Computed values

* 4H-silicon carbide (P63mc), antisite silicon on the carbon sublattice next to antisite silicon on the carbon sublattice (Si_C–Si_C), 4H polytype, charge +1, spin 1/2, on the hexagonal site of C and the hexagonal site of C, about Cs symmetry, nucleus: Si with 3 C at 1.86 to 1.87 Å and 1 Si at 2.22 Å, 2.22 Å from the atom with the most spin, mean of 2 alike: HSE (remark: the isotropic part lacks core polarization) principal ²⁹Si hyperfine value (smallest in size) -32.0 MHz, principal ²⁹Si hyperfine value (middle in size) -33.4 MHz, principal ²⁹Si hyperfine value (largest in size) -80.7 MHz
* zirconium silicate (I41/amd), substitutional nitrogen on the oxygen site next to substitutional nitrogen on the oxygen site (N_O–N_O), charge -1, spin 1/2, about C1 symmetry, nucleus: Si with 3 O at 1.62 to 1.63 Å and 1 N at 1.71 Å, 1.71 Å from the atom with the most spin: HSE (remark: this charge is never the stable one; the isotropic part lacks core polarization) principal ²⁹Si hyperfine value (smallest in size) 29.5 MHz, principal ²⁹Si hyperfine value (middle in size) 31.0 MHz, principal ²⁹Si hyperfine value (largest in size) 33.5 MHz
* zinc blende Si0.5Ge0.5, substitutional niobium on the silicon site (Nb_Si), an ordered alloy, charge -1, spin 1, about Td symmetry, nucleus: Si with 4 Ge at 2.38 to 2.40 Å, 3.96 Å from the atom with the most spin, mean of 12 alike: HSE (remark: the isotropic part lacks core polarization) principal ²⁹Si hyperfine value (smallest in size) -20.2 MHz, principal ²⁹Si hyperfine value (middle in size) -20.2 MHz, principal ²⁹Si hyperfine value (largest in size) -22.3 MHz
* diamond cubic silicon (Fd-3m), substitutional gold impurity next to lithium at an interstitial site (Au_Si–Li_i), charge +1, spin 3/2, about C3v symmetry, nucleus: Si with 4 Si at 2.35 to 2.36 Å, 5.86 Å from the atom with the most spin, mean of 3 alike: HSE (remark: the ground state is unsure; the isotropic part lacks core polarization) principal ²⁹Si hyperfine value (smallest in size) -3.59 MHz, principal ²⁹Si hyperfine value (middle in size) -3.74 MHz, principal ²⁹Si hyperfine value (largest in size) -9.18 MHz